Formula  Space group  Case  Theory  Remark  N(E) within ~0.4 eV of EF [states/eV per atom]
CuPt5P  P4/mmm  neutral nitrogen interstitial, 28 atoms per supercell  r2SCAN+SOC  -  0.566
Nb10Si6C  P-31m  -  HSE06  -  0.385
Ca4Sr4Ba5  P-1  neutral calcium vacancy (site 1 of 2), 26 atoms per supercell  PBEsol  -  1.461
Au3SrGe  C2/m  neutral strontium interstitial, 30 atoms per supercell  vdW-DF3-opt1  doubtful: the average over energy may be far from the value at the Fermi level itself, and can even change the other way  0.377
HgGeSb2  I-42d  substitutional boron on the germanium site, x_B = 12.5%  PBEsol  -  0.225
In12AgMg3  P4/mmm  neutral silver on the magnesium site (site 2 of 2), 32 atoms per supercell  PBEsol  -  0.421
PdAsS  P2_13  -  WC  -  0.436
ZrHf3CN3  Pm-3m  substitutional chlorine on the nitrogen site, substitution level 1/12  MS-B86bl  -  0.273
SnZn8Au6  R-3  neutral zinc vacancy (11-fold site), 30 atoms per supercell  r2SCAN  -  0.289
Sc2SbTe  R-3m  substitutional zirconium on the scandium site, substitution level 1/14  r2SCAN  -  0.533
WNbS3Se  -  ultrathin sheet  HSEsol+SOC  -  0.292
Sc4AsS4  I4/m  -  HSEsol  -  0.232
AgPd14Hf  P4/mmm  neutral palladium vacancy (site 3 of 5), 32 atoms per supercell  AM05  -  1.178
AuCu  Pmma  -  r2SCAN  -  0.276
NbLaSi3  P6_3/mmc  -  HISS+SOC  -  0.326
InCuPd2  P3m1  -  HSE06  -  0.343